Simulation summary

According to r2SCAN+rVV10, the (010) surface of Ag3SbSe4 (space group Pmn21) has an ionization energy of 5.4 eV. According to Boltzmann equation in the hybrid HSE06, O6Sr3U (space group P2_1/c) has a share of the lattice thermal conductivity that is tunnelling between modes at 300 K by the Boltzmann equation in HSE06 of 31.82 %, a ratio of the best direction's lattice thermal conductivity to the worst's at 300 K by the Boltzmann equation in HSE06 of 1.04, a lattice thermal conductivity in its worst direction at 300 K by the Boltzmann equation in HSE06 of 1.49 W/(m K), a mean width of the phonons, as a share of their frequency, in HSE06 at 300 K of 6.2 % and a mean lattice thermal conductivity in HSE06 at 300 K of 1.52 W/(m K). According to r²SCAN, C4TaTi4(31-2) (space group C2/m) has a work function of 3.8 eV. According to r2SCAN with the gap of HSE06, with independent particles, spinel Cu2GeO4 has a film's extinction coefficient k at 248 nm of 0.65 and a film's refractive index n at 248 nm of 2.01. According to r²SCAN, GeY2 (space group Pnma) has a net magnetic moment of 0.6 μB/atom. According to Boltzmann equation in r2SCAN+rVV10, GaGeHLa (space group P3m1) has a share of the lattice thermal conductivity that is tunnelling between modes at 300 K by the Boltzmann equation in r2SCAN of 3.52 % and a mean width of the phonons, as a share of their frequency, at 300 K by the Boltzmann equation in r2SCAN of 2.56 %. At the HSE06 level, CuAu-I Ga0.5Al0.5As shows a lattice thermal conductivity along a at 300 K by the Boltzmann equation in HSE06 of 44.95 W/(m K), a lattice thermal conductivity along b at 300 K by the Boltzmann equation in HSE06 of 44.95 W/(m K), a lattice thermal conductivity along c at 300 K by the Boltzmann equation in HSE06 of 39.33 W/(m K), a free path beyond which half of the heat is carried at 300 K by the Boltzmann equation in HSE06 of 264.8 nm, a mean lattice thermal conductivity with one isotope of each element at 300 K by the Boltzmann equation in HSE06 of 43.86 W/(m K) and a share of the heat-carrying phonons' scattering that is by four-phonon collisions at 300 K by the Boltzmann equation in HSE06 of 9.7 %. In the lab, Ga0.5Al0.5As (alloy, F-43m) shows a thermal conductivity of 11 W/(m K) (alloy). At the r²SCAN level, CsCl-type AlOs(100) shows a surface energy of 2.9 J/m2. According to r2SCAN+rVV10, Nd4GaTe3 (space group P2/c) has a formation energy of -1.5 eV/atom. According to r²SCAN, MgNa2O4Si (space group Pc) has a formation energy of -2.7 eV/atom. At the r2SCAN+rVV10 level, KTbZnTe3 (space group Cmcm) (remark: 4f moments left out) shows a net magnetic moment of 0.0 μB/atom. According to r²SCAN, Cs2HfTe3(11-1) (space group C2/c) has a surface energy of 0.2 J/m2. At the Boltzmann equation in r2SCAN level, akimotoite (MgO3Si) (space group R-3) shows a share of the lattice thermal conductivity that is tunnelling between modes at 300 K by the Boltzmann equation in r2SCAN of 1.86 %, a ratio of the best direction's lattice thermal conductivity to the worst's at 300 K by the Boltzmann equation in r2SCAN of 1.40, a lattice thermal conductivity in its worst direction at 300 K by the Boltzmann equation in r2SCAN of 20.13 W/(m K), a mean width of the phonons, as a share of their frequency, at 300 K by the Boltzmann equation in r2SCAN of 0.87 % and a mean lattice thermal conductivity in r2SCAN at 300 K of 25.44 W/(m K). In the lab, MgO3Si (enstatite, Pbca) shows a thermal conductivity of 4.34 W/(m K) (293 K). According to r²SCAN, Nb3S2Te4 (space group C2/m) has a computed band gap of 0.0 eV. According to r2SCAN+rVV10, zinc blende CaTe has a largest coupling of a longitudinal thickness vibration of 3.6 %, a largest longitudinal piezoelectric strain coefficient of 21.52 pC/N, a largest longitudinal piezoelectric stress coefficient of 0.27 C/m², a largest transverse coefficient e31,f of a clamped film of 0.31 C/m², a largest longitudinal piezoelectric voltage coefficient of 348.2 mV m/N and a largest harvesting figure e31,f²/ε of 1.8 GPa. At the derived from AMSET without the carriers' screening of phonons (r2SCAN's bands fitted to HSE06's, with spin-orbit coupling), and from the phonons' Boltzmann equation (r2SCAN+rVV10) level, Br3RhTe6 (space group R-3c) shows a peak figure of merit with holes at 600 K for the lattice scaled from 300 K of 0.623. According to r2SCAN+D4, Ge4SeS3 (space group P-1) has a density of 4.40 g/cm³ and an energy above competing phases of 21 meV/atom. At the HSE06 level, Na8Si7O18 (space group R-3c) shows a computed least direct gap of 6.53 eV. At the r²SCAN level, B20 AlPt shows a bulk modulus of 204 GPa. At the a learned potential, harmonic, on a structure that the potential relaxed and DFT didn't level, YAlC (space group Cmcm) (element: C) shows a lowest optical phonon at Γ (negative if imaginary) by a learned potential of 161 cm⁻¹, a highest phonon at Γ without the LO shift by a learned potential of 612 cm⁻¹, a lowest phonon among the waves that double the cell (negative if imaginary) by a learned potential of 46 cm⁻¹, a most imaginary phonon (negative, or 0 if there is none) by a learned potential of 0 cm⁻¹, a top of the phonon spectrum by a learned potential of 646 cm⁻¹ and a mean phonon frequency by a learned potential of 323 cm⁻¹. According to r²SCAN, In3O4 (space group Fd-3m) has a formation energy of -1.6 eV/atom. At the TASK level, AgRhS2 (space group R-3m) shows a computed excess of the least direct gap over the band gap in TASK of 0.23 eV. According to HSE06, As4Ga4SZn (space group R3m) has a computed least direct gap of 1.43 eV and a computed band gap with spin-orbit coupling of 1.31 eV. At the r²SCAN level, orthorhombic perovskite AlO3Sc(112) shows a surface energy of 1.7 J/m2.